Computed values

With RPA@r²SCAN, we obtain for α-aluminium a relative total energy (Pm3̄n phase taken as zero) of -83.24 meV/atom. With RPA@r²SCAN, we obtain for wolfram (space group Im3̄m) a relative total energy (Pm3̄n phase taken as zero) of -131.7 meV/atom.